First-principles data

According to r²SCAN+rVV10 with HSE06 band edges, a film of Ge (100) on rhombohedral MoS2 (0001) has a valence offset (film less substrate) of 0.974 eV and a conduction offset (film less substrate) of 0.234 eV.

According to r²SCAN+rVV10 with HSE06 band edges, a film of Sc2O3 (110) on Lu2O3 (110) has a valence offset (film less substrate) of 0.0486 eV and a conduction offset (film less substrate) of 0.0181 eV.